Simulation summary

formula & symmetry & functional & remark & energy of mixing from Mg3Al and Au3Al in the I4/mmm structure [meV/atom] \\
\hline
Al$_{2}$Au$_{5}$Mg & Cmmm, #65 & LAK & doubtful: it includes the strain energy of another functional's geometry & -174.0 \\